Simulation summary

We ran r²SCAN on HfReSi (space group P-62m) and found that its net magnetic moment μ is 0.00 μB per atom.

We ran derived from HSE06, and from the study of self-trapping (r²SCAN+rVV10, with the carrier's self-interaction removed) on sodium orthoantimonate (space group P2/c) and found that its theoretical bandgap minus the depth of the self-trapped hole (STH) level is 1.88 eV.

When the (0001) surface of Ni3IrS8 (space group P-3m1) (no spin) is calculated with r²SCAN, the work function φ is 5.98 eV.

When Cs4Sc3O6 (space group P-31m) is calculated with r²SCAN (remark: the magnetic order is undecided), the net magnetic moment μ is 0.08 μB per atom.

We ran BEEF-vdW, on RPBE's structures on the (210) surface plane of Pt2B (space group Pa-3) (slab: large) and found that its E_ads(H) from BEEF-vdW is -0.21 eV, its E_ads(S) from BEEF-vdW is -1.43 eV and its hydrogen adsorption energy minus sulfur adsorption energy with the BEEF-vdW functional is 1.22 eV.

When CuSb (space group P63/mmc) is calculated with GGA-PBEsol, the bulk modulus is 98 GPa.

We ran HSE on BeF2 (space group P-1) and found that its theoretical bandgap is 10.44 eV.

When CdBe3Te4 (space group I-42m) is calculated with r²SCAN, the r2SCAN high-frequency relative permittivity is 7.16.